Within r2SCAN, CaMg4Ga2 in P4_2/mnm, tetragonal is found to have a volumetric mass density of 2.92 g/cm^3, a signed distance to the hull of all other phases (positive above) of 16 meV atom⁻¹, an E_coh per atom of 2.33 eV/atom and a DOS at E_F of 0.44 per eV per atom.

Y6MnTe2 in P-62m, hexagonal was studied in r2SCAN, where its shear modulus equals 32 GPa and its elastic modulus equals 81 GPa.

Within HSE06, Pb2CdBr6 in P-3, trigonal is found to have a calculated energy band gap of 3.9 eV.

a (001)-oriented DyZrSb surface in I4/mmm, tetragonal was studied in r2SCAN, where its surface energy γ equals 0.9 J/m2.